RbTbNiS3 [Cmcm] | PBE | formation energy -1.5 eV/atom
TlGaBi2 [P4/mmm] | PET-OMat-S (machine-learned potential) | formation energy 0.1 eV/atom
Ge2SiSn3 [Cm, #8] | PET-OMat-S (machine-learned potential) | formation energy 0.1 eV/atom
ordered Mg0.5Zn0.5O [P3m1, #156], P3m1 chemical order, 38% hetero-pairs | PBE | formation energy -2.1 eV/atom
GeSb4Se8Sn [C2/m, #12] | LDA (remark: doubtful: it includes the strain energy of another functional's geometry) | formation energy -0.2 eV/atom
Cl6GaLiPd [P-31c, #163] | r²SCAN | formation energy -1.1 eV/atom
La2YSc3O9 [P3m1] | PBEsol | formation energy -3.4 eV/atom
Fe5Co2MnNi2 [P4/mmm] | PET-OMat-S (machine-learned potential) | formation energy 0.0 eV/atom